Computed values

## zinc blende silicon carbide, point defect Nb_C, 1×10²⁰ cm⁻³ defects in the +1 charge state, Nb displaced from the lattice site on relaxation, without phonon–carrier scattering
r²SCAN + T-matrix and Boltzmann transport results
remark: this method missed its lab check on dopants that give free carriers
mean phonon-defect scattering rate from the mass change alone (2 THz): 0.66 ns⁻¹
mean phonon-defect scattering rate from the mass change alone (3 THz): 4.8 ns⁻¹
mean phonon-defect scattering rate from the mass change alone (4 THz): 28 ns⁻¹
mean phonon-defect scattering rate from the mass change alone (6 THz): 350 ns⁻¹
mean phonon-defect scattering rate from the mass change alone (8 THz): 98 ns⁻¹
mean phonon-defect scattering rate from the mass change alone (12 THz): 68 ns⁻¹